According to optB88-vdW, a (010) film of Hf3Pd2NiGaAl2 (about 12 Å thick ({10-10} on the underlying hexagonal axes), with Pt for the outermost Pd) has a density of states within about 0.2 eV of the Fermi level of 0.574 states/eV per atom.

At the PET-MAD-S 1.6 (machine-learned potential) level, the point defect Te_S in FrNa2AsS4 [I-42m, no. 121] (1 out of 16) shows a substitution energy of 0.72 eV.